Calculated properties

Ga2Al3BAs6 (Pm), Pb(Ga) (site 2 of 2), 1/4 substitution
functional: HSE06
calculated maximum bandgap in the neighbourhood of the Fermi energy: 0.512 eV
calculated highest occupied to lowest unoccupied eigenvalue gap: 0.000 eV

ZrSe2 (P63mc), 2D slab, 2 ML
functional: PET-OMAD-S+D3(BJ) (machine-learned potential)
cleavage energy E_cl: 0.74 J/m²

HfNb6Mo2, slab model of the (001) surface, thickness ≈ 9 Å, indices referred to the ordered cell
functional: PBEsol
mean density of states in a window of roughly ±0.2 eV centred on E_F: 1.019 states/eV per atom

Cs2RbInI4 (P2/m), neutral Cs(Rb), relative to the pure elements, supercell of 32 atoms
functional: PET-OMat-S (machine-learned potential)
ΔE_f: -0.07 eV

Nb2Pd (P4/nmm)
functional: r2SCAN
a-axis lattice constant: 3.305 angstrom
lattice parameter c: 9.340 angstrom

Y3IrAg2 (P-3m1), (10-10) surface, 12.8 Å film
functional: vdW-DF3-opt2
mean density of states in a window of roughly ±0.2 eV centred on E_F: 0.753 states/eV per atom

WAlO4 (P-3m1)
functional: SOGGA11
E_f: -1.86 eV/atom

Sn5Ge5Si6 (P1)
functional: sX-LDA
calculated highest occupied to lowest unoccupied eigenvalue gap: 0.035 eV

Ag2HgSnS3Te (0 1 0) surface (Cm), 12.3-Å-thick slab
functional: HISS
ionization potential (IP): 6.77 eV

Pd4P (I41/a)
functional: HSE06
mean density of states in a window of roughly ±0.2 eV centred on E_F: 0.310 states/eV per atom

Nb2WMo3 (Cmmm), neutral V(W), cell size N_atoms = 36
functional: HSE06
mean density of states in a window of roughly ±0.4 eV centred on E_F: 0.526 states/eV per atom

MgScSe2 (P-3m1)
functional: r2SCAN
mean density of states in a window of roughly ±0.4 eV centred on E_F: 0.343 states/eV per atom

Sr2Ca6Ir (Fm-3m), Zr(Ca), 1/24 substitution
functional: r2SCAN+SOC
mean density of states in a window of roughly ±0.4 eV centred on E_F: 0.909 states/eV per atom

CoAs2O6 (P-31m), (10-11) surface, 6.1 Å film
functional: PBEsol
remark: not the ground state
net magnetic moment μ: 0.33 μ_B/atom

Rh2Co3Ni (C2/m)
functional: r2SCAN
mean density of states in a window of roughly ±0.4 eV centred on E_F: 0.933 states/eV per atom
near-E_F spin polarization: -56.11 %
largest local magnetic moment (spin contribution): 2.089 μ_B

NbMoO4 (I-4m2)
functional: PBEsol
bulk modulus B_0: 207 GPa